Simulation summary

According to v2-sregTM, Rb$_{2}$CaCl$_{4}$ (I4/mmm) has an electron band mass of 0.47 m_0. At the DFT-r2SCAN level, Ga$_{3}$AlSbP$_{3}$ (Pm) (remark: doubtful) shows an electron band mass of 0.32 m_0.